Computed values

[DD-r2SCAN] Si2N2O [Cmc21], vacancy of O, in its lowest form at each charge (remark: not checked against measurements): lowest principal value of the elastic dipole (positive if it expands the crystal) (charge 0) = -19.1 eV, middle principal value of the elastic dipole (positive if it expands the crystal) (charge 0) = -6.0 eV, highest principal value of the elastic dipole (positive if it expands the crystal) (charge 0) = -3.4 eV